DFT results

Crystal; System; Functional; Remark; Result
H-terminated 4H-SiC(0001); reaction NH2(g) + H* → NH3(g) (abstraction by a radical) at a surface Si atom, calculated in a cell of 0.98 square nanometers; transition-state theory on HSE06-D3(BJ)//r2SCAN+rVV10; r2SCAN+rVV10 missed its lab check on barriers; "log10 of the number of barrier crossings per second per free site from the gas at 1 Torr and 1100 °C 4.3; log10 of the number of barrier crossings per second per free site from the gas at 1 Torr and 1350 °C 4.4; log10 of the number of barrier crossings per second per free site from the gas at 1 Torr and 1600 °C 4.5"
Si(100)(2×1) with two H atoms per dimer (one on each Si); etch step (*Si)2(*SiH)Si(CH3) + HF(g) → (*Si)2SiF(CH3) + *SiH2 (HF breaking the Si-Si dimer bond), computational cell spanning 1.18 nm² in the surface plane; transition-state theory on HSE06-D3(BJ)//r2SCAN+rVV10 with a ωB97M-V cluster correction; r2SCAN+rVV10 missed its lab check on barriers; "decadic logarithm of the barrier-crossing frequency per vacant site in s⁻¹ from the gas at 1 Torr and 25 °C -22.2; decadic logarithm of the barrier-crossing frequency per vacant site in s⁻¹ from the gas at 1 Torr and 250 °C -11.4; decadic logarithm of the barrier-crossing frequency per vacant site in s⁻¹ from the gas at 1 Torr and 600 °C -5.5; log10 k (k in s⁻¹, reaction from the adsorbed state, 25 °C) -15.1"
amorphous SiO₂ surface with a coverage of 4.1 OH/nm²; "etch step (*O)SiF3 + FNO(g) → *ONO + SiF4(g) (FNO breaking the last Si-O back bond; once the site has reacted with 2 HF), reaction site: Si, initial bonds to F: 1.56, 1.57 and 1.57 Å, to O: 1.60 Å, bond broken: 1.60 Å, cell area: 1.45 nm²"; transition-state theory on HSE06-D3(BJ)//r2SCAN+rVV10; "r2SCAN+rVV10 missed its lab check on barriers; a lower path may exist; one patch of a glass that a learned potential made; one site of one small amorphous model; the products lie above the transition state; the surface is metastable, as it has a lower form"; "decadic logarithm of the barrier-crossing frequency per vacant site in s⁻¹ from the gas at 1 Torr and 25 °C -1.4; decadic logarithm of the barrier-crossing frequency per vacant site in s⁻¹ from the gas at 1 Torr and 250 °C -0.1; decadic logarithm of the barrier-crossing frequency per vacant site in s⁻¹ from the gas at 1 Torr and 600 °C 0.7; log10 k (k in s⁻¹, reaction from the adsorbed state, 25 °C) 4.2; log10 k (k in s⁻¹, reaction from the adsorbed state, 250 °C) 7.3; log10 k (k in s⁻¹, reaction from the adsorbed state, 600 °C) 8.9"
hydrogen-passivated Si₀.₅Ge₀.₅(100)-2×1 surface with a single H bonded to every dimer atom; "etch step (*Si)2Si(OH)2 + H2O(g) → (*Si)Si(OH)3 + *SiH (H2O breaking the Si-Si back bond; once the site has reacted with 1 H2O), scission of the 2.36 Å bond at the Si center initially coordinated by O (1.64 Å), O (1.65 Å), Si (2.36 Å) and Si (2.36 Å), 1.22 nm² cell"; transition-state theory on rev-vdW-DF2//r2SCAN+rVV10; "r2SCAN+rVV10 missed its lab check on barriers; one random arrangement of the alloy"; "decadic logarithm of the barrier-crossing frequency per vacant site in s⁻¹ from the gas at 1 Torr and 25 °C -12.7; decadic logarithm of the barrier-crossing frequency per vacant site in s⁻¹ from the gas at 1 Torr and 250 °C -6.6; decadic logarithm of the barrier-crossing frequency per vacant site in s⁻¹ from the gas at 1 Torr and 600 °C -3.3; log10 k (k in s⁻¹, reaction from the adsorbed state, 25 °C) -9.7; log10 k (k in s⁻¹, reaction from the adsorbed state, 250 °C) -0.6; log10 k (k in s⁻¹, reaction from the adsorbed state, 600 °C) 4.2"
beta-Si₃N₄ (0001) surface bearing 6.0 NH₂ and 6.0 NH per nm²; etch step (*N)2(*NH)SiF + COF2(g) → (*N)2SiF2 + *NH(COF) (COF2 breaking the Si-N back bond (to *NH)), simulation cell with a 1.50 nm² cross-section parallel to the surface; transition-state theory on r2SCAN+rVV10; this method missed its lab check on barriers; "common logarithm of the reaction frequency per free site in s⁻¹ at 25 °C, gas supplied at 1 Torr -35.9; common logarithm of the reaction frequency per free site in s⁻¹ at 250 °C, gas supplied at 1 Torr -20.6; common logarithm of the reaction frequency per free site in s⁻¹ at 600 °C, gas supplied at 1 Torr -12.3; log10 of the surface reaction rate constant in s⁻¹ at 25 °C, from the adsorbed state -30.6; log10 of the surface reaction rate constant in s⁻¹ at 250 °C, from the adsorbed state -13.1; log10 of the surface reaction rate constant in s⁻¹ at 600 °C, from the adsorbed state -3.8"
Ge(110) with H termination away from the reaction site; reaction SiH3Cl(g) → SiH3* + Cl* (dissociative adsorption) at two bonded surface atoms (bare Ge and bare Ge), cell cross-section 1.36 nm² parallel to the surface; transition-state theory on HSE06-D3(BJ)//r2SCAN+rVV10 with a ωB97M-V cluster correction; r2SCAN+rVV10 missed its lab check on barriers; "log10 of the number of barrier crossings per second per free site from the gas at 1 Torr, 300 °C 0.1; log10 of the number of barrier crossings per second per free site from the gas at 1 Torr, 400 °C 0.3; log10 of the number of barrier crossings per second per free site from the gas at 1 Torr, 500 °C 0.6; log10 of the surface reaction rate constant in s⁻¹, starting from the adsorbed state, at 300 °C 6.4; log10 of the surface reaction rate constant in s⁻¹, starting from the adsorbed state, at 400 °C 7.2; log10 of the surface reaction rate constant in s⁻¹, starting from the adsorbed state, at 500 °C 7.7"
HfF₄(100) with one added HfF₄ unit; ligand transfer F* + BCl3 → Cl* + BFCl2, which hands Cl to the added Hf atom (originally bonded to 6 F), simulation cell with a 1.52 nm² cross-section parallel to the surface; transition-state theory on ωB97M-V//r2SCAN+rVV10; "r2SCAN+rVV10 missed its lab check on barriers; a higher saddle may lie on the way"; "common logarithm of the reaction frequency per free site in s⁻¹ at 150 °C, gas supplied at 1 Torr 4.3; common logarithm of the reaction frequency per free site in s⁻¹ at 250 °C, gas supplied at 1 Torr 3.6; common logarithm of the reaction frequency per free site in s⁻¹ at 350 °C, gas supplied at 1 Torr 3.2; log10 of the surface reaction rate constant in s⁻¹ at 150 °C, from the adsorbed state 7.4; log10 of the surface reaction rate constant in s⁻¹ at 250 °C, from the adsorbed state 8.7; log10 of the surface reaction rate constant in s⁻¹ at 350 °C, from the adsorbed state 9.6"
surface-fluorinated α-Al₂O₃(0001), 15.3 F nm⁻²; ligand transfer F* + BBr3 → Br* + BFBr2, which hands Br to a top Al atom (originally bonded to 3 O and 3 F), simulation cell with a 1.37 nm² cross-section parallel to the surface; transition-state theory on r2SCAN+rVV10; "this method missed its lab check on barriers; a surface atom is also pulled from its site"; "common logarithm of the reaction frequency per free site in s⁻¹ at 150 °C, gas supplied at 1 Torr -28.3; common logarithm of the reaction frequency per free site in s⁻¹ at 250 °C, gas supplied at 1 Torr -22.7; common logarithm of the reaction frequency per free site in s⁻¹ at 350 °C, gas supplied at 1 Torr -18.8; log10 of the surface reaction rate constant in s⁻¹ at 150 °C, from the adsorbed state -20.0; log10 of the surface reaction rate constant in s⁻¹ at 250 °C, from the adsorbed state -13.8; log10 of the surface reaction rate constant in s⁻¹ at 350 °C, from the adsorbed state -9.5"
otherwise H-covered diamond(001)-2×1; "reaction C2H4(g) → C2H4* (addition to dangling bonds; one C atom bonds to the bare site) at a bare C atom, a neighbouring C bears H, 1.01 nm² cell"; transition-state theory on RPBE//r2SCAN+rVV10; r2SCAN+rVV10 missed its lab check on barriers; "log10 of the number of barrier crossings per second per free site from the gas at 1 Torr, 700 °C -0.5; log10 of the number of barrier crossings per second per free site from the gas at 1 Torr, 900 °C 0.1; log10 of the number of barrier crossings per second per free site from the gas at 1 Torr, 1100 °C 0.5"